First-principles data

formula & space group & system & method & remark & result & lab value \\
\hline
Ba2Pt & R-3m & - & r2SCAN & - & DOS within ~0.2 eV of E_F 0.513 states/eV per atom; average v_F 4.489 10⁵ m/s; free-carrier plasma energy averaged over all directions 2.592 eV; intraband plasma energy for polarisation parallel to the basal plane 2.564 eV; unscreened plasma frequency along c 2.647 eV; ρ_0λ averaged over transport directions 37.44 10⁻¹⁶ Ω m² & - \\
SrLaAgGe & F-43m & - & AM05 & doubtful & DOS within ~0.2 eV of E_F 0.422 states/eV per atom; average v_F 3.348 10⁵ m/s & - \\
KSrMg4 & F-43m & - & WC & doubtful & DOS within ~0.2 eV of E_F 0.737 states/eV per atom & - \\
hcp copper & P63/mmc & - & PBEsol & - & DOS within ~0.2 eV of E_F 0.321 states/eV per atom; average v_F 10.00 10⁵ m/s; polycrystalline shear modulus in the Voigt-Reuss-Hill approximation 57.60 GPa; Young's modulus (Voigt–Reuss–Hill average) 154.7 GPa; C12 141.8 GPa; C13 101.8 GPa & Cu (Fm-3m): shear modulus = 44 GPa (approximate), Young's modulus = 117 GPa (bulk material) \\
HfTiMoZn & F-43m & - & HSE06 & - & DOS within ~0.2 eV of E_F 0.720 states/eV per atom; average v_F 4.058 10⁵ m/s; polycrystalline shear modulus in the Voigt-Reuss-Hill approximation 43.64 GPa; Young's modulus (Voigt–Reuss–Hill average) 119.3 GPa; C11 203.6 GPa; C12 122.6 GPa & - \\
HfZr3Pd2 & P4mm & - & vdW-DF-cx & - & DOS within ~0.2 eV of E_F 0.665 states/eV per atom & - \\
infinite-layer SrCuO2 & P4/mmm & - & LAK & - & DOS within ~0.2 eV of E_F 0.182 states/eV per atom; average v_F 6.699 10⁵ m/s & - \\
FeSi2 & P4/mmm & -0.8% biaxial strain in the (001) plane & LDA & - & DOS within ~0.2 eV of E_F 0.382 states/eV per atom; average v_F 2.594 10⁵ m/s; E(ε) − E(0) 2.095 meV per atom; average in-plane stress (tensile positive) -3.469 GPa & - \\
Ag6In & C2/m & - & SG4 & - & DOS within ~0.2 eV of E_F 0.278 states/eV per atom & - \\
Ti4TaW3Al2 & P4mm & - & SCAN & - & DOS within ~0.2 eV of E_F 0.716 states/eV per atom & - \\
CoPt8 & I4/mmm & under 15 GPa pressure & HSE06 & - & DOS within ~0.2 eV of E_F 0.598 states/eV per atom; electron spin polarization in an energy window around E_F 3.75 %; maximum spin magnetic moment on a single atom 2.481 μ_B & - \\
W2AlC & P63/mmc & -2.25% biaxial strain in the (10-10) plane & optB88-vdW & - & DOS within ~0.2 eV of E_F 0.599 states/eV per atom; E(ε) − E(0) 15.89 meV per atom; average in-plane stress (tensile positive) -8.958 GPa & - \\
Hf2GeN & P63/mmc & - & WC & - & DOS within ~0.2 eV of E_F 0.356 states/eV per atom & - \\
TiNbCu2 & P4/mmm & - & HSE06 & - & DOS within ~0.2 eV of E_F 0.743 states/eV per atom; average v_F 4.803 10⁵ m/s & - \\
Ti3Sn & Pm-3m & -1.6% biaxial strain in the (001) plane & r2SCAN & - & DOS within ~0.2 eV of E_F 1.231 states/eV per atom; average v_F 2.117 10⁵ m/s; E(ε) − E(0) 2.654 meV per atom; average in-plane stress (tensile positive) -1.333 GPa & - \\
tetragonal yttrium dicarbide & - & ε_biax = +2% in the (001) plane & r2SCAN & - & DOS within ~0.2 eV of E_F 0.250 states/eV per atom; average v_F 9.480 10⁵ m/s; E(ε) − E(0) 8.640 meV per atom; average in-plane stress (tensile positive) 4.730 GPa & - \\